{"formula": "F4OW", "sg": "C2/c, #15", "xc": "rVV10", "formation energy [eV per atom]": -2.69, "measured": "F4OW (C2/m): formation enthalpy = -1407 kJ/mol, or -2.43 eV/atom (298 K)"}
{"formula": "YS2", "sg": "C2/m", "xc": "MACE-MPA-0 (machine-learned potential)", "formation energy [eV per atom]": -1.72}
{"formula": "BiLiO2", "sg": "P63/mmc, #194", "xc": "HSE06", "formation energy [eV per atom]": -1.28}
{"formula": "Cr3Te4", "sg": "R-3", "xc": "BEEF-vdW", "remark": "doubtful: it includes the strain energy of another functional's geometry", "formation energy [eV per atom]": -0.11}
{"formula": "ZrTl2", "sg": "I41/amd", "xc": "PBEsol", "formation energy [eV per atom]": -0.08}
{"formula": "Ru4Si6Y", "sg": "I-42m, #121", "xc": "PET-OMat-S (machine-learned potential)", "formation energy [eV per atom]": -0.52}
{"formula": "NbPt6V", "sg": "P4/mmm, #123", "xc": "MACE-MPA-0 (machine-learned potential)", "formation energy [eV per atom]": -0.51}
{"formula": "CaCoGe2Ru", "sg": "C2, #5", "xc": "PBEsol", "formation energy [eV per atom]": -0.51}
{"formula": "CrMoP8", "sg": "C2, #5", "xc": "MS-PBEl", "remark": "doubtful: it includes the strain energy of another functional's geometry", "formation energy [eV per atom]": -0.26}
{"formula": "Sc2AlCo3", "sg": "R-3m", "xc": "AM05", "formation energy [eV per atom]": -0.42}
{"formula": "FeIr3Ni2", "sg": "Cmmm", "xc": "SevenNet-0 (machine-learned potential)", "formation energy [eV per atom]": -0.01}
{"formula": "FeHfMnSn2", "sg": "I-4m2, #119", "xc": "LDA", "formation energy [eV per atom]": 0.17}
{"formula": "La6YSe8", "sg": "Fm-3m", "xc": "PBEsol", "formation energy [eV per atom]": -2.00}
{"formula": "I6K2ScTl", "sg": "R3, #146", "xc": "PET-MAD-S 1.6+D3(BJ) (machine-learned potential)", "formation energy [eV per atom]": -1.61}
{"formula": "Cd2Cl12KRbRu2", "sg": "C2, #5", "xc": "PBEsol", "formation energy [eV per atom]": -1.07}
{"formula": "Ca4Se3", "sg": "R-3m, #166", "xc": "PBEsol", "formation energy [eV per atom]": -1.72}
{"formula": "AlPd3", "sg": "Pm-3m, #221", "xc": "PBEsol", "formation energy [eV per atom]": -0.62}
{"formula": "In3Mg4Sn", "sg": "P4/mmm, #123", "xc": "PBEsol", "formation energy [eV per atom]": -0.14}
{"formula": "Co6NbNi3Ti2", "sg": "R3m, #160", "xc": "SevenNet-l3i5 (machine-learned potential)", "formation energy [eV per atom]": -0.32}
{"formula": "C8H6Se2", "sg": "P21/c, #14", "xc": "r²SCAN+D3(BJ)", "formation energy [eV per atom]": 0.10}
{"formula": "BaSi4Y", "sg": "P6/mmm, #191", "xc": "OFR2", "remark": "doubtful: it includes the strain energy of another functional's geometry", "formation energy [eV per atom]": -0.48}
{"formula": "C18H12N2Se2", "sg": "C2, #5", "xc": "r²SCAN+D3(BJ)", "formation energy [eV per atom]": 0.05}
{"formula": "Cd5Se5TeZn", "sg": "Pmm2, #25", "xc": "SevenNet-l3i5 (machine-learned potential)", "formation energy [eV per atom]": -0.60}
{"formula": "Al3AsBP3", "sg": "P3m1, #156", "xc": "PBEsol", "formation energy [eV per atom]": -0.26}
{"formula": "HgMgP4Pb2", "sg": "I-4, #82", "xc": "HSE06", "formation energy [eV per atom]": 0.01}
{"formula": "InPtTi", "sg": "P63/mmc, #194", "xc": "LDA", "formation energy [eV per atom]": -0.62}
{"formula": "As3O2Se3", "sg": "I4/mmm, #139", "xc": "r²SCAN+D3(BJ)", "formation energy [eV per atom]": -0.30}
{"formula": "BaO6Sr5", "sg": "C2/m, #12", "xc": "HSE06", "formation energy [eV per atom]": -2.75}
{"formula": "Br8HfSn2", "sg": "C2/m, #12", "xc": "rev-vdW-DF2", "formation energy [eV per atom]": -1.28}
{"formula": "Cl4I2K2S", "sg": "I4/mmm, #139", "xc": "PET-OMat-S (machine-learned potential)", "formation energy [eV per atom]": -0.98}
{"formula": "Al3NbO7", "sg": "Pnma", "xc": "LDA", "remark": "doubtful: it includes the strain energy of another functional's geometry", "formation energy [eV per atom]": -3.03}
{"formula": "MoWC2", "sg": "P-6m2", "xc": "r²SCAN", "formation energy [eV per atom]": -0.22}